1. clean Cu(111) versus β-Si3N4(0001) with surface densities of 6.0 nm⁻² OH and 6.0 nm⁻² NH, initial uptake of HfI4 with no inhibitor, precursor supplied at 10 Pa: transition-state theory on optB88-vdW//r2SCAN+rVV10 (no better than guessing on published processes) (remark: r2SCAN+rVV10 missed its lab check on sticking probabilities; first steps on ideal surfaces, not a film's selectivity; the slab has a lower form; this approach missed its lab check on selectivity; uptake on Cu(111) may be too high; uptake on hydroxylated Si3N4 may be too low) log10 of the uptake rate on Cu(111) over that on hydroxylated Si3N4 at 250 °C 4.4, log10 of the uptake rate on Cu(111) over that on hydroxylated Si3N4 at 350 °C 3.7